Within DD-PBE0 on HSE06 geometries, N on O's site next to Na on Zn's site in wurtzite ZnO (P63mc) (charge +2, spin 1, about C1 symmetry, nucleus: Zn with 3 O at 1.92 to 1.94 Å and 1 N at 2.10 Å, 2.1 Å from the atom with the most spin) is found to have a quadrupole coupling constant of ⁶⁷Zn of 34.7 MHz and a spin density integrated over the atom's Voronoi cell of 0.054 electrons.